Calculated properties

| compound | symmetry | case | method | remark | result |
|---|---|---|---|---|---|
| a-InGaO (In:Ga = 1:2) | - | O atom (bonded to 2 In and 1 Ga at 1.90 to 2.10 Å), melt-quench model no. 5, without defects | LAK on r2SCAN geometries | such values missed their lab check; a learned potential made the glass | ¹⁷O quadrupole coupling constant (C_Q) 2.06 MHz |
| reaction TiCpCl2* → TiCpCl* + Cl* on Si/Ti-terminated Ti5Si3(0001) | - | - | harmonic transition-state theory on r2SCAN+rVV10//rev-vdW-DF2 | the same calculation in rev-vdW-DF2 missed its lab check on barriers; run without spin, with rev-vdW-DF2's change with spin added; the program warned about an electronic state | log10 of the backward rate constant in site⁻¹ s⁻¹ at 300 °C and unit coverages 4.1 |
| aqueous cleavage of the Si-Sb bond of SiH2(OH)-SbH2 (a cluster model of antimony-doped silicon) by acid hydrolysis with H3O⁺ | - | plus 3 explicit H2O, etchant conc. 1 M, proceeding associatively | PBE0-D3(BJ)/SMD//B3LYP-D4 | this method missed its lab check; no saddle was found, so a constrained structure stands in for it; probably too high, as the hydronium must stay beside the bond | G(TS2) − ΣG(isolated reactants) for the Si–O bond-forming step at 25 °C 104.9 kJ mol⁻¹ |
| hexagonal MoC | P-6m2, no. 187 | carbon-site osmium | PBEsol on r2SCAN geometries | not checked against measurements | dissolution energy of Os with bulk Os and diamond as reference states 7.60 eV |
| the second transition state in the aqueous cleavage of the Ga-O bond of Ga(OH)2(H2O)-OSi(OH)3 (a cluster model of a silicate of Ga) by F⁻ | - | 3 further explicit waters, etchant at 1 mol/L, a path on which the metal first binds the new group; at this point: Ga-O breaks and 2 H transfers | ωB97M-V/SMD//B3LYP-D4 | - | WBI of the Ga–O bond to the leaving group 0.31; q_IAO(central Ga) 1.35 e; q_IAO(leaving O) -0.93 e |
| α-cristobalite SiO2(101) with 4.9 single Si-OH groups per nm² | - | etch step (*CH2)2(*O)SiF + HF(g) + NH3(g) → (*CH2)(*O)SiF2 + *CH3 + NH3(g) (HF breaking the Si-C back bond, with NH3 as the proton's relay; CH2 in place of two of the site's O neighbours), periodic surface cell, 1.63 nm² in area | ωB97M-V//r2SCAN+rVV10 | r2SCAN+rVV10 missed its lab check on barriers; a higher saddle may lie on the way; the saddle covers only a later part of the step; the saddle covers only part of the step | energy barrier of the back reaction from the adsorbed products 1.74 eV |
| a-GaZnO (Ga:Zn = 1:2) | - | O atom (of those within 4 Å) whose 1s level changes most at an O vacancy holding one H (charge -1; with two electrons trapped on metals) | LAK on r2SCAN geometries | such values missed their lab check; a learned potential made the glass; some sites may ionize in a larger cell; some sites include a lasting rearrangement of the glass; most sites are probably less stable than at charge +1 | average magnitude of C_Q = e²qQ/h for ¹⁷O across 23 sites 3.01 MHz; minimum magnitude of the ¹⁷O quadrupolar coupling constant C_Q over 23 sites 1.14 MHz; ¹⁷O C_Q magnitude (max of 23 sites) 5.32 MHz; standard deviation (1σ) of the magnitude of the ¹⁷O quadrupolar coupling constant C_Q over 23 sites 1.22 MHz; absolute value of C_Q(¹⁷O), averaged over the 7 sites with 1 Ga + 2 Zn coordination 4.15 MHz; absolute value of C_Q(¹⁷O), averaged over the 6 sites with 1 Ga + 3 Zn coordination 2.54 MHz |
| HfZrO4 | Pc | F on O's site next to Y on Zr's site, polar orthorhombic phase, Hf and Zr in alternate (001) planes, charge +1, spin 1/2, on the O site with 1 Hf and 2 Zr at a mean 2.11 Å, about C1 symmetry, nucleus: F with 1 Hf at 2.17 Å, 1 Y at 2.20 Å, 1 Zr at 2.27 Å and 1 O at 2.41 Å, part of the defect, 3.18 Å from the atom with the most spin | DFT-HSE06 | a lower, rearranged state exists; in a test radical the isotropic part was over 25% off the all-electron value | a_iso(¹⁹F) -0.82 MHz; anisotropic ¹⁹F hyperfine constant b (A∥ = a + 2b) 1.50 MHz |
| monoclinic ZrO2 | P21/c, no. 14 | oxygen-site nitrogen, O sublattice position coordinated by 3 Zr atoms, mean separation 2.09 Å, total spin magnetization 1 μB (charge state 0), 0 μB (charge state -1), metastable state of the -1 defect | DFT-HSE06 | one charge is never the lowest (negative U); the host also self-traps holes; such values missed their lab check | PL band width W(0 K) for hole capture by the -1 state 0.56 eV |
| gaseous CuC8H17N2 in the saturated vapor over solid Cu2(iPr-amd)2 | - | molecular crystal, space group C2/c, Z = 4 in the primitive cell | r2SCAN+rVV10//rev-vdW-DF2 | the same calculation in rev-vdW-DF2 missed its lab check on differences between like compounds; melting and decomposition are ignored; a very soft mode may overstate the entropy and pressure | gas-phase mole fraction at the 1 Torr saturation temperature 1.2e-17 |
| 2H-AlN | - | sulfur-zinc pair (S_{N}–Zn_{Al}), charge +1, spin 1/2, about Cs symmetry, nucleus: Zn with 3 N at 1.91 to 2.14 Å and 1 S at 2.23 Å, part of the defect, 2.14 Å from the atom with the most spin | DFT-HSE06 | - | Voronoi spin population of the atom 0.050 electrons; PAW-sphere s spin population of the atom -0.011 electrons; PAW-sphere p spin population of the atom 0.023 electrons; d-projected spin magnetization within the atom's PAW sphere 0.041 electrons |
| a-InZnO (In:Zn = 2:1) | - | O atom (neighbours Zn at 1.90 Å (which has 5 O), In at 2.09 Å (5 O), In at 2.13 Å (6 O), In at 2.25 Å (6 O)), quenched sample no. 6, free of defects, convolved with a 1 eV broadening function, energies calibrated on the observed peak of ZnO | r2SCAN with half a core hole | such values missed their lab check; a learned potential made the glass | O K-edge absorption onset at a cross section of 0.25 Mb 531.77 eV; O K-edge XAS intensity-weighted average energy (IWAE, 528–548 eV) 538.78 eV; O K-edge XAS peak position (1st of 2 peaks) 533.5 eV; energy of the 2nd of 2 peaks in the O K-edge XANES 539.6 eV |
| an antiparallel bilayer of GaSe-type InS in AbbA AccA stacking | - | sites lettered from the bottom, anions in capitals | r2SCAN+rVV10 | not checked against measurements | total energy relative to AbbA BaaB stacking 85.47 meV per unit cell; interlayer separation measured between the facing planes of atoms 3.762 Å |
| Ru(chd)(CO)3* → Ru(cyclo[CH2CHCHCHCHCH])(CO)3* + H* step on Ru(0001) with 3.8 CO per 100 Å² preadsorbed | - | 1.59 nm² cell, chd: 1,3-cyclohexadiene | rev-vdW-DF2 | this method missed its lab check on clean surfaces' barriers; it binds differently on the clean surface | transition-state energy relative to that on the clean surface, both referenced to the gas phase 0.49 eV |
| O-deficient site (V_O) with added N close to the a-Hf0.5Zr0.5O2/a-SiO2 interface | - | in the amorphous Hf0.5Zr0.5O2, 1.2 Å away from interface 1 | DFT-HSE06 | one site in one model; not checked against measurements | binding energy of N relative to a free N atom (positive if bound), charge state 0 before and after binding 5.91 eV; E_bind of N (isolated-atom reference, positive = stable against loss of the atom), EF at the amorphous Hf0.5Zr0.5O2 CBM 9.23 eV |
| the gas-phase dissociative ionization e⁻ + TiCl2(OMe)2 → TiCl(OMe)2 + Cl⁺ + 2 e⁻ | - | - | CCSD(T)//ωB97X-D3(BJ) | not checked against measurements; some of this molecule's thresholds have a large triples correction | 0 K thermochemical limit for the reaction 17.13 eV |
| the reaction OH* → H* + O* on Si-terminated HfSi(210) (axes b < c < a) | - | - | RPBE//rev-vdW-DF2 | - | energy barrier for the surface reaction from the adsorbed initial state 1.38 eV |
| GaP (F-43m) with Si on 6.25% of the P sites (1.5×10²¹ cm⁻³) | - | periodic array of neutral dopants, at the undoped r2SCAN lattice, no spin-orbit coupling | HSE06 on r2SCAN geometries | not checked against measurements | spectral weight of the unfolded band at the Fermi surface 70 %; proportion of the band's wavefunction weight on Si sites at E = EF 10 %; projected weight of the undoped band on the atom to be replaced, at the Fermi surface 4.5 % |
| a-GaZnO (Ga:Zn = 1:5) | - | O atom (bonded to 4 Zn; 3.25 Å from the defect) at an O vacancy (charge 0; the missing O was bonded to 4 Zn; nearest metals Zn at 1.6 Å, Zn at 1.7 Å, Zn at 1.7 Å, Zn at 2.0 Å and Zn at 3.1 Å) | HSE06 on r2SCAN geometries | such values missed their lab check; a learned potential made the glass | ¹⁷O quadrupole coupling constant (C_Q) 2.71 MHz |
| aqueous [Sr(C3H2O4)(H2O)7] | - | square antiprismatic, singlet, ligand bound by 1 carboxyl O; ligand, in any protonation state: malonate | ωB97M-V/SMD//B3LYP-D4 with no outer waters | - | Wiberg bond index between Sr and the carboxyl O of the ligand 0.06; strontium–water Wiberg bond order (WBO) 0.05 |
| V2AlC | P63/mmc | Cr on V's site | DFT-r2SCAN | not checked against measurements | dissolution energy of Cr with elemental bulk Cr and V as reference states 1.00 eV |
| CH2(ads) on Rh(111) (1.9 CH3C5H4/nm² preadsorbed) | - | slab area 1.57 × 10⁻¹⁴ cm² per cell | rev-vdW-DF2 | - | sum of net atomic Bader charges over the adsorbate -0.32 e; ΔΦ_ads -0.06 eV; largest harmonic frequency of the adsorbed species 2927 1/cm |
| Se on S's site in free-standing monolayer PdS2 (pentagonal) | - | - | rev-vdW-DF2 | - | stable defect charge q (EF = midgap) 0.00 e |
| amorphous In-Ga-Zn oxide (In:Ga:Zn = 4:1:1) | - | In atom (bonded to 5 O; 3.23 Å from the defect) at an O vacancy with one H 2.9 Å away (charge -1; as H on metal; the missing O was bonded to 3 In and 1 Zn; the metals nearest to the vacant site are In at 1.9 Å, In at 2.1 Å, Zn at 2.2 Å, In at 2.2 Å and In at 3.6 Å) | HSE06 on r2SCAN geometries | such values missed their lab check, which had only other elements; a learned potential made the glass; it may ionize in a larger cell; metals trap two of the electrons, and in HSE06 such forms are almost never as stable as charge +1; the sign means little, as η is near 1 | ¹¹⁵In quadrupole coupling C_Q (eQV_zz/h) 286 MHz |